[rev-vdW-DF2] NbS₃SeW (space group P3m1), neutral V_S defect (site 3 of 3), 24-site supercell (remark: doubtful): electronic density of states near the Fermi level (within about 0.4 eV) = 0.435 states/eV per atom
[PBE+D3(BJ)] I₆PbSn (space group R3): E_form = -0.77 eV atom⁻¹